MgCdS₂ [R3m], (11-20) face, 8.1 Å thick film
functional: DFT-LDA
remark: doubtful: it includes the strain energy of another functional's geometry
γ_surf: 0.6 J/m^2

rutile titanium dioxide, Zr_Ti, 1 out of 8
functional: GGA-PBE
calculated max. energy gap near EF: 1.989 eV
calculated energy separation between the highest filled and lowest empty states: 1.989 eV
measured: undoped TiO2 (rutile, P42/mnm): band gap = 3.0 eV

Mg2Be4PN3 [Cm]
functional: GGA-PBE
remark: doubtful: it includes the strain energy of another functional's geometry
E_mix (ref. MgBe₂N₂ and MgBe₂P₂, both P-3m1): 191.3 meV/atom

YTaGa₆ [I4mm], (100) face, 4.0 Å thick film
functional: GGA-PBE
calculated band gap: 0.0 eV

Sb2AsClBr2 [Pmn21], sheet, 1 layer
functional: HSE06@PBE
remark: doubtful: the cell's symmetry or starting geometry may have kept it from a lower structure
calculated Eg^dir: 0.754 eV

InGa₂AlO₆ [Cm], Va_O⁰ (next to 2 Ga and 1 In), calculated in a cell of 30 atoms
functional: GGA-PBEsol
average nearest-neighbor outward relaxation at the defect site: -0.098 Å
displacement d_max of the most displaced host atom: 0.527 Å

TiSi [Cmmm], (010) surface, 6.3 Å film
functional: GGA-PBEsol
remark: doubtful: it includes the strain energy of another functional's geometry
γ_surf: 1.3 J/m^2

CoNiSi₄ [R-3m], (11-20) face, 5.7 Å thick film
functional: GGA-PBEsol
average nearest-neighbour interatomic distance: 2.296 Å
film thickness (nucleus to nucleus): 3.831 Å
shortest interatomic distance: 2.279 Å

CsKBr₂, (11-20) slab, thickness t ≈ 7 Å
functional: r2SCAN meta-GGA
calculated Eg^dir: 4.622 eV

InGaN₂ [P3m1], C_N (site 5 of 6), 1 out of 18
functional: DFT-LDA
lattice constant a: 3.317 Å
c: 16.44 Å
average nearest-neighbor distance at the 4-coordinate dopant site: 2.051 Å
relative change in mean atomic volume: 0.425 %

MgCdSSe [P3m1], (11-20) face, 6.3 Å thick film
functional: PET-OMat-S (machine-learned potential)
γ_surf: 0.4 J/m^2

zinc-blende InSb [F-43m], (110) surface, 18.8 Å film
functional: PW91
remark: doubtful: it includes the strain energy of another functional's geometry
γ_surf: 0.4 J/m^2